LAK on r2SCAN geometries run on amorphous In-Zn-O with In:Zn = 5:1, H atom (of a hydroxyl; nearest O at 0.972 and 2.27 Å; its O has In at 2.22 Å (which has 6 O), In at 2.29 Å (5 O), In at 2.40 Å (6 O)) at interstitial H (charge -1; as a hydroxyl; nearest metals Zn at 2.6 Å, In at 2.6 Å, In at 2.7 Å, In at 2.8 Å and In at 2.8 Å) (remark: such values missed their lab check, which had only other elements; a learned potential made the glass; it may ionize in a larger cell; metals trap two of the electrons, and in HSE06 such forms are almost never as stable as charge +1; includes a lasting rearrangement of the glass) finished: quadrupole coupling C_Q of ²H = 0.278 MHz, field-gradient asymmetry η = 0.02
HSE06 on r2SCAN geometries run on amorphous In-Ga-Zn-O (In:Ga:Zn = 10:1:1), H atom (neighbours Ga at 1.79 Å (which has 4 O), Zn at 2.03 Å (4 O), In at 2.20 Å (5 O); nearest O at 2.51 and 2.55 Å) at an O vacancy holding one H (charge +1; as H on metal; the missing O was bonded to 1 In, 1 Ga and 1 Zn; nearest metals Ga at 1.8 Å, Zn at 2.0 Å, In at 2.2 Å, In at 3.3 Å and In at 3.7 Å) (remark: such values missed their lab check, which had only other elements; a learned potential made the glass; the structure isn't a minimum in HSE06) finished: quadrupole coupling C_Q of ²H = 0.042 MHz, field-gradient asymmetry η = 0.55
DFT-r2SCAN run on amorphous Ga-Zn-O with Ga:Zn = 1:1, H atom (of a hydroxyl; nearest O at 0.985 and 1.78 Å; its O has Ga at 1.88 Å (which has 4 O), Zn at 1.99 Å (4 O)) at interstitial H (charge -1; as a hydroxyl; nearest metals Zn at 2.4 Å, Ga at 2.5 Å, Ga at 2.6 Å, Zn at 2.6 Å and Ga at 2.9 Å) (remark: such values missed their lab check, which had only other elements; a learned potential made the glass; metals trap two of the electrons) finished: quadrupole coupling C_Q of ²H = 0.230 MHz, field-gradient asymmetry η = 0.07
DFT-r2SCAN run on amorphous Ga-Zn-O with Ga:Zn = 5:1, H atom (neighbours Ga at 1.62 Å (which has 3 O), Ga at 1.69 Å (4 O); nearest O at 2.39 and 2.54 Å) at an O vacancy holding one H (charge +1; as H on metal; the missing O was bonded to 3 Ga; nearest metals Ga at 1.6 Å, Ga at 1.9 Å, Ga at 2.3 Å, Ga at 3.2 Å and Ga at 3.6 Å) (remark: such values missed their lab check, which had only other elements; a learned potential made the glass; includes a lasting rearrangement of the glass) finished: quadrupole coupling C_Q of ²H = 0.085 MHz, field-gradient asymmetry η = 0.46